Computed values

Q: What does r2SCAN give for an O atom (bonded to 2 Ga and 1 Zn; 3.50 Å from the defect) at interstitial H (charge -1; as a hydroxyl; nearest metals Zn at 2.3 Å, Ga at 2.4 Å, Zn at 2.6 Å, Ga at 2.7 Å and Zn at 2.7 Å) in amorphous InGaZnO4 (remark: not checked against measurements; a learned potential made the glass; the structure isn't a minimum in HSE06; it may ionize in a larger cell; metals trap two of the electrons, and in HSE06 such forms are almost never as stable as charge +1; includes a lasting rearrangement of the glass; without the cell's charged background, about 0.2 eV higher per unit of positive charge; with the core hole its sign may differ)?
A: The O 1s binding energy shift without final-state effects, relative to the O average in the defect-free film is 0.15 eV and the defect-induced initial-state shift in the O 1s binding energy of the same atom is 0.04 eV.